DFT results

Q: What does r2SCAN with spin–orbit coupling give for tetragonal SeTeZn2 [I-42d, no. 122]?
A: The ΔSO is 0.63 eV, the spin-orbit-induced spin splitting in the valence band is 0.00 meV and the SOC-induced conduction-band spin splitting is 0.00 meV.

Q: What does r2SCAN+rVV10 give for CsAt2F [P4/mmm]?
A: The mean Bader effective charge QB of Cs is 0.86 e, the mean Bader effective charge QB of At is -0.02 e and the mean Bader effective charge QB of F is -0.82 e.

Task: estimate the r2SCAN result for tetragonal BiCu2Pd5 [I4/mmm, no. 139].
Answer: average Bader volume of Pd 16.1 Å3, average Bader volume of Cu 11.1 Å3 and average Bader volume of Bi 18.5 Å3

Q: What does r2SCAN give for FePa2S6 [P21/c]?
A: The 3d-projected electron count per Fe site in the occupied bands is 6.3, the occupied Fe 3d band center relative to the valence band maximum is -3.48 eV, the 6d-projected electron count per Pa site in the occupied bands is 2.7, the 5f-projected electron count per Pa site in the occupied bands is 1.7, the occupied Pa 5f band center relative to the valence band maximum is -2.03 eV and the 3p-projected electron count per S site in the occupied bands is 4.4.

Q: What does r2SCAN give for monoclinic palladium diarsenide [C2/c, no. 15]?
A: The bandgap pressure coefficient αP is -0.4 meV/GPa, the calculated hydrostatic deformation potential of the gap (dE_g/dlnV) is 0.03 eV, the calculated direct band gap deformation potential ∂Eg,dir/∂ln V is -0.23 eV and the bulk modulus B is 72.1 GPa.

Q: What does r2SCAN+rVV10 give for Na2LiGdBr6 [R3]?
A: The formation energy relative to the convex hull is 23 meV/atom, the atomisation energy per atom is 3.60 eV/atom and the crystal density is 3.99 g/cm3.

Task: estimate the r2SCAN shifted to the HSE06 gap result for Sr2RhPuO6 [P21/c].
Answer: static refractive index n(0) 2.60, electronic contribution to the dielectric constant 6.74, index of refraction at 589 nm 3.08, long-wavelength refractive-index anisotropy 0.151, double refraction for 589 nm light 0.126 and direct absorption onset at α = 1 μm⁻¹ 1.89 eV

Task: estimate the r2SCAN result for tetragonal CaCu5Sc4 [P4/mmm, no. 123].
Answer: interband contribution to ε2 at 0.5 eV 119, interband contribution to ε2 at 0.75 eV 34, interband contribution to ε2 at 1 eV 13, interband contribution to ε2 at 1.25 eV 7.1, interband contribution to ε2 at 1.5 eV 6.5 and interband contribution to ε2 at 2 eV 7.4

Q: What does r2SCAN give for Y2AgGe [Amm2]?
A: The interband contribution to ε2 at 3 eV is 8.6 and the interband contribution to ε2 at 5 eV is 11.

Q: What does r2SCAN give for hexagonal ScZn2 [P6_3/mmc, no. 194]?
A: The interband contribution to ε2 at 3 eV is 8.7 and the interband contribution to ε2 at 5 eV is 15.

Q: What does r2SCAN+rVV10 give for orthorhombic AlSe6Y3 [Cmc2_1, no. 36]?
A: The effective electron mass in the a direction is 0.29 m_0, the electron effective mass along b is 1.4 m_0 and the electron effective mass me* along the c direction is 2.6 m_0.

Q: What does r2SCAN give for La2NiPt [P21/m]?
A: The interband contribution to ε2 at 3 eV is 11 and the interband contribution to ε2 at 5 eV is 8.9.

Q: What does r2SCAN+U+rVV10 give for hexagonal caesium nickel bromide [P6_3/mmc, no. 194]?
A: The 11 component of the elastic stiffness tensor in Voigt notation is 36.2 GPa, the 12 component of the elastic stiffness tensor in Voigt notation is 12.1 GPa, the 13 component of the elastic stiffness tensor in Voigt notation is 7.5 GPa, the 33 component of the elastic stiffness tensor in Voigt notation is 55.2 GPa and the 44 component of the elastic stiffness tensor in Voigt notation is 6.2 GPa.

Task: estimate the r2SCAN result for triclinic CuGeIn2O6 [P1, no. 1].
Answer: formation energy relative to the convex hull 78 meV/atom, atomisation energy per atom 4.51 eV/atom and crystal density 6.90 g/cm3

Task: estimate the r2SCAN result for tetragonal AlGa2LaPd [I-4m2, no. 119].
Answer: modulus of the palladium nuclear quadrupole coupling e²Qq/h 38.9 MHz, frequency of the uppermost Pd NQR line 11.7 MHz, EFG Vzz (Ga) 2.07 ×10²¹ V/m², electric field gradient asymmetry η at the gallium nucleus 0.19, modulus of the gallium nuclear quadrupole coupling e²Qq/h 8.54 MHz and frequency of the uppermost Ga NQR line 4.30 MHz

Q: What does r2SCAN give for monoclinic Al3Au8Sr3 [C2/m, no. 12]?
A: The ωp is 3.89 eV, the rms electron group velocity at EF is 5.66 ×10⁵ m/s, the product of resistivity and mean free path is 20.3 ×10⁻¹⁶ Ω m², the minimum unscreened plasma frequency is 3.18 eV, the max. plasma freq. is 4.72 eV and the figure of merit ρλ along the optimal transport axis is 14.2 ×10⁻¹⁶ Ω m².

Q: What does r2SCAN+rVV10 give for tetragonal Bi2OSr4 [I4mm, no. 107]?
A: The valence-band hole effective mass within the ab plane is 0.29 m_0 and the c-axis hole mass mh,c is 1.6 m_0.

Q: What does r2SCAN+U+rVV10 give for trigonal Br6MnTh [P-31m, no. 162]?
A: The calculated smallest valence-to-conduction band separation at the same k-point is 3.28 eV and the bandgap calculated with spin–orbit coupling (SOC) is 3.22 eV.

Q: What does r2SCAN give for tetragonal MgMo4Rh5 [P4/mmm, no. 123]?
A: The heat of formation is -0.23 eV/atom.

Q: What does r2SCAN give for monoclinic aluminum orthoniobate [C2/m, no. 12]?
A: The mean Bader effective charge QB of Al is 2.60 e, the mean Bader effective charge QB of Nb is 2.84 e and the mean Bader effective charge QB of O is -1.36 e.

Task: estimate the r2SCAN result for La3YAg4 [P4/mmm].
Answer: ωp 4.57 eV, rms electron group velocity at EF 5.39 ×10⁵ m/s, product of resistivity and mean free path 13.2 ×10⁻¹⁶ Ω m², minimum unscreened plasma frequency 4.03 eV, max. plasma freq. 4.82 eV and figure of merit ρλ along the optimal transport axis 11.9 ×10⁻¹⁶ Ω m²

Q: What does r2SCAN+rVV10 give for orthorhombic Ag2GeK2Se4 [Fddd, no. 70]?
A: The G-modulus is 11.3 GPa, the Young's modulus of elasticity is 29.8 GPa, the Poisson coefficient is 0.32, the crystal density is 4.63 g/cm3, the bulk modulus B is 26.9 GPa and the universal anisotropy factor AU is 0.44.
When Ag2GeK2Se4 (orthorhombic) is measured, the density is 4.56 g/cm³ (X-ray density).

Q: What does r2SCAN give for CaMg9Ga3 [C2/m]?
A: The nearest-neighbour spacing d(Ga–Ga) is 2.84 Å, the shortest Mg–Ga distance is 2.84 Å and the shortest Ca–Mg distance is 3.49 Å.

Q: What does r2SCAN+rVV10 give for In3NpBr7 [Cm]?
A: The electron effective mass along b is 5.2 m_0, the electron effective mass me* at 10° from a is 12 m_0 and the electron effective mass along a direction 10° from the reciprocal axis c* is 20 m_0.

Task: estimate the r2SCAN result for MgHf [R-3m].
Answer: ωp 3.82 eV, rms electron group velocity at EF 4.94 ×10⁵ m/s, product of resistivity and mean free path 18.5 ×10⁻¹⁶ Ω m², minimum unscreened plasma frequency 2.77 eV, max. plasma freq. 4.24 eV and figure of merit ρλ along the optimal transport axis 15.3 ×10⁻¹⁶ Ω m²

Task: estimate the HSE06 result for cubic Br6Cs2MoRb [Fm-3m, no. 225].
Answer: calculated smallest valence-to-conduction band separation at the same k-point 3.53 eV

Task: estimate the r2SCAN result for Y2Pd6Sb3 [P-62m].
Answer: atomic volume 20.6 Å³ per atom

Task: estimate the r2SCAN result for α-bismuth tin oxide [Cc, no. 9].
Answer: n-type DOS effective mass 0.43 m_0, 300 K effective density of conduction-band states NC 7.1e+18 cm⁻³, energy separation to the next conduction band 0.36 eV, mh* 13 m_0, valence band DOS mass 13 m_0 and effective density of states in the valence band at 300 K 1.2e+21 cm⁻³

Task: estimate the r2SCAN+rVV10 shifted to the HSE06 gap result for monoclinic Sn2(SO4)F2·H2O [P2_1/c, no. 14].
Answer: direct absorption onset at α = 1 μm⁻¹ 4.97 eV, calculated onset energy in excess of the band gap Eg 0.15 eV, direct absorption onset at α = 10 μm⁻¹ 5.10 eV, α_direct at λ = 589 nm 0.00 per μm and limiting efficiency of a 0.5-micrometre-thick solar cell based on the direct absorption spectrum 0.0 %

Q: What does r2SCAN+rVV10 give for trigonal AgCeCl6Na [P-31c, no. 163]?
A: The 4d-projected electron count per Ag site in the occupied bands is 9.9, the occupied Ag 4d band center relative to the valence band maximum is -1.65 eV, the 5d-projected electron count per Ce site in the occupied bands is 1.9, the 4f-projected electron count per Ce site in the occupied bands is 1.0, the occupied Ce 4f band center relative to the valence band maximum is -1.60 eV and the 3p-projected electron count per Cl site in the occupied bands is 5.4.

Task: estimate the r2SCAN result for MgPt2 [Pnma].
Answer: average Bader volume of Mg 5.0 Å3 and average Bader volume of Pt 20.5 Å3

Q: What does r2SCAN+rVV10 give for trigonal AgCl6LiNp [P-31c, no. 163]?
A: The calculated E_gap is 1.60 eV.